Calculated properties

- unsupported 4-cation-layer ZrO2 (101) slab cleaved from the tetragonal P42/nmc phase, bare slab, Miller indices for a 3.6 × 3.6 × 5.2 Å cell: r2SCAN+rVV10 (remark: not checked against measurements) mean interplanar spacing of cation planes 1 and 2 over both film surfaces, indexed from each surface inwards 2.904 Å, mean interplanar spacing of cation planes 2 and 3 over both film surfaces, indexed from each surface inwards 2.945 Å
- unsupported 6-cation-layer HfO2 (100) slab cleaved from the monoclinic P21/c phase, HF adsorbed on both faces, 1 per 27 Å² on each: r2SCAN+rVV10 (remark: not checked against measurements) mean interplanar spacing of cation planes 1 and 2 over both film surfaces, indexed from each surface inwards 2.246 Å, mean interplanar spacing of cation planes 2 and 3 over both film surfaces, indexed from each surface inwards 2.784 Å, mean interplanar spacing of cation planes 3 and 4 over both film surfaces, indexed from each surface inwards 2.236 Å